Calculated properties

pristine molybdenum (110) substrate, Si atom (in SiH; bonded to H, and to 3 Mo of the surface; one of 2 alike) of the adsorbed product of the step Si2H6 → SiH3* + SiH3*, adsorbed at an areal density of 0.89/nm² / PBEsol ΔSCF on r2SCAN+rVV10 geometries (remark: not checked against measurements; the product may have lower forms) / core-level Si 2p3/2 binding-energy shift (relative to Si bonded to 3 H and Si in gaseous Si2H6, after adding the adsorbate-free surface's work function): -2.03 eV
unsupported 6-cation-layer (001) slab cleaved from ferroelectric o-ZrO2 (Pca21), polar axis c, with 1 × (3 O replaced by 2 N) on each face per 27 Å² cell, faces named by its polarization as cut / HSE06 on r2SCAN+rVV10 geometries (remark: not checked against measurements; the film left that phase as it relaxed, and what it became depends on the search; rough, as the bare film leaves this phase) / energy change from the bare film (per 3 O replaced by 2 N, taking up NH3 and giving off H2O, negative if favorable): 4.890 eV
gas-phase dissociative electron attachment e⁻ + Zr(OMe)3(SMe) → Zr(OMe)2(SMe)⁻ + OCH3 / r2SCAN-D4//ωB97X-D3(BJ) (remark: not checked against measurements) / thermochemical threshold energy at 0 K: 4.42 eV
product complex of the gas-phase reaction Si(CH3)3(N(CH3)2) + HOSiH2OSiH2OH → Si(CH3)3(OSiH2OSiH2OH) + HN(CH3)2, singlet; second reactant: a molecular model of a pair of neighbouring silanols; surface modeled: silica / PBE0-D3(BJ)//ωB97X-D3(BJ) (remark: not checked against measurements) / enthalpy at 298 K relative to the separated reactants: -126.3 kJ/mol
sphalerite-structure Al0.67Sc0.33N:La (12.5 at.% of cations), fully relaxed, single Al26Sc16La6N48 SQS / LDA (remark: not checked against measurements) / lattice constant a: 4.627 Å
a shorted capacitor of polar (Pca21) HfO2 (001) between O-ended IrO2(100) electrodes, 8 cation planes thick, rutile IrO2 strained to fit the film, abrupt single-domain model, polarization counted from cubic fluorite / r2SCAN+rVV10 (remark: this method missed its lab check; the electrode is strained by up to 5.1%; includes any change in the interface's bonding) / change in the electron barrier on polarization switching (pointing away from the electrode minus toward it): 1.93 eV / change in the electron barrier on polarization switching (pointing away from the electrode minus toward it, scaled to a thick film): 3.48 eV / effective screening length: 0.281 Å
4H-SiC (P6_3mc), defect pair of a substitutional oxygen impurity at the carbon site and a substitutional oxygen impurity at the carbon site, 4H, q = 0, C site (4 × Si at 1.88–1.90 Å) / r2SCAN (remark: such values missed their lab check; the frozen core may make Si's shifts 10 to 20% too large) / initial-state Si 2p binding-energy shift from the perfect crystal (one atom 1.6 Å from the defect's centre): -0.21 eV / initial-state Si 2p binding-energy shift from the perfect crystal (one atom 2.2 Å from the defect's centre): 0.66 eV / initial-state Si 2p binding-energy shift from the perfect crystal (one atom 2.3 Å from the defect's centre): 1.18 eV / initial-state Si 2p binding-energy shift from the perfect crystal (one atom 2.5 Å from the defect's centre): 0.93 eV / initial-state Si 2p binding-energy shift from the perfect crystal (one atom 2.6 Å from the defect's centre): -0.57 eV / initial-state Si 2p binding-energy shift from the perfect crystal (one atom 3.2 Å from the defect's centre): 0.01 eV
gaseous W(CO)3(N2)⁻, doublet, anion of: tricarbonyl(dinitrogen)tungsten / ωB97X-D3(BJ) / highest Hirshfeld spin population on one carbonyl ligand: 0.06 / Hirshfeld spin population on the dinitrogen ligand: 0.65
reaction in which H2O2 in water oxidizes the silicon–germanium bond of the SiGe model cluster SiH2(GeH3)-GeH3, 3 additional explicit water molecules, 1 M etchant, stepwise oxidation / ωB97M-V/C-PCM//B3LYP-D4 (remark: this method missed its lab check) / Gibbs energy of the reactant complex relative to the separated reactants (25 °C): 46.5 kJ/mol / Gibbs energy of the intermediate relative to the separated reactants (adduct, 25 °C): 114.8 kJ/mol / Gibbs energy of the second transition state relative to the separated reactants (Ge-O forms, Si-Ge breaks, O-O breaks and H transfer, 25 °C): 137.3 kJ/mol / Gibbs energy of the product complex relative to the separated reactants (25 °C): -378.0 kJ/mol
Si4O5N2 layer on Si(001), Si dangling bond (backed by three Si, a centre of the Pb family) with added S near the interface, z = 0.9 Å into Si, with z = 0 at interface 1 / TASK (remark: one site in one model; a metastable level in HSE06; a lower structure may be missing; the passivant also bonds to other atoms; a nearby site is lower; a lower state of another sort isn't counted; the same calculation in HSE06 missed its lab check) / transition level above valence band of Si (0/-1): 0.14 eV
clean (100)-oriented TiN surface, 1,2,4-triazole adsorbed, 1.16 nm² supercell / r2SCAN+rVV10 (remark: not checked against measurements) / molecular adsorption energy (negative if bound): -1.15 eV
dissociation of SiI3N(C(CH3)(NCH3))(CH3)* into Me-amd* and SiI3* on Si-terminated NiSi2(111), Me-amd: N,N'-dimethylacetamidinate / optB88-vdW//rev-vdW-DF2 (remark: the same calculation in rev-vdW-DF2 missed its lab check; a lower, chelated state may have been missed; only an estimate, as no saddle converged; the top lies below the separated reactants or products) / activation barrier from the adsorbed reactant: -0.04 eV
diamond cubic Si (Fd-3m), interstitial S, in the lowest form on its migration path / r2SCAN (remark: this method missed its lab check) / relaxation volume (charge 0): 18.7 Å³
hydroxylated (-111) face of monoclinic-phase HfO2 with singly coordinated OH at 2.3 nm⁻² and bridging OH at 2.3 nm⁻², loss peak (mostly the O-H stretch of hydrogen-bonded OH bonded to two Hf) in the infrared difference spectrum (after less before, reacting groups only, field normal to the surface, 20 cm-1 line width) of the step O-H* + SiMe3Cl → O-SiMe3* + HCl, cell area 1.3 nm² / r2SCAN+rVV10 (remark: not checked against measurements; the product may have lower forms) / infrared intensity lost (per cell, as that of one line of the same height): 37 km/mol
the asymmetric 48.9° grain boundary (1 -4 0)/(-10 -2 7) (Σ51) in bcc Ta / PBEsol + SOC + Landauer transport (remark: the same calculation in r2SCAN missed its lab check; a lower structure may exist; may depend on the cell's size; a form of nearly equal energy has another resistance) / specific resistance: 1.06 fΩ m² / mean electron reflection probability (incident from the (1 -4 0) grain): 65.8 % / mean electron reflection probability (incident from the (-10 -2 7) grain): 65.0 % / Landauer conductance per area: 0.6153 ×10¹⁵ S/m²
F⁻-promoted Ge–Si bond hydrolysis of the SiGe cluster model GeH2(SiH3)-SiH3 in water, 3 extra explicit H2O, [etchant] = 1 M, direct route, no adduct / ωB97M-V/C-PCM//B3LYP-D4 (remark: this method missed its lab check; the change with temperature is unreliable; rough, as its top isn't a saddle; ωB97M-V's barriers for Ge and SiGe are far above those from measured etch rates) / log10 of the Eyring rate per bond in s⁻¹ (80 °C, 1 mol/L of etchant): -13.3